DFT results

cubic Cu in Fm3̄m, cubic, interstitial C paired with Ni substituting for Cu, 108-site supercell, pair separation 1.78 Å, 4 common host neighbors, C coordinated by 5 Cu by DFT (r2SCAN) → magnetic moment of Ni 0.00 μB, magnetic moment of C 0.00 μB